Computed values

formula  space group  case  method  p-type Seebeck coefficient S (10¹⁹ cm⁻³, 900 K, CRTA) [μV K⁻¹]  conductivity effective mass m*c for 10¹⁹ cm⁻³ p-type doping at 900 K [mₑ]  Nv*K* (p-type, 10¹⁹ cm⁻³, 900 K)  power factor S²σ at optimal hole doping at 900 K for a relaxation time of 10 fs [μW/(cm K²)]  doping-optimized p-type power factor along the most favorable axis at 900 K for a 10 fs scattering time [μW/(cm K²)]  ratio of the maximum p-type power factor along the best axis to the worst-axis power factor at the same carrier concentration and 900 K
La4In4O11  P1  temperature: 900, bands: hse06, doping: 19  Boltzmann transport at a constant relaxation time (r2SCAN's bands fitted to HSE06's, with spin-orbit coupling)  436  1.01  1.0  17.6  31.0  268.0
Ga2GeTe  I-42d  temperature: 900, bands: hse06, doping: 19  Boltzmann transport at a constant relaxation time (r2SCAN's bands fitted to HSE06's, with spin-orbit coupling)  397  0.44  2.1  44.4  46.4  1.1
Pb2Bi2O2S3  C2/m  temperature: 900, bands: hse06, doping: 19  Boltzmann transport at a constant relaxation time (r2SCAN's bands fitted to HSE06's, with spin-orbit coupling)  491  0.90  2.2  47.3  69.0  3.5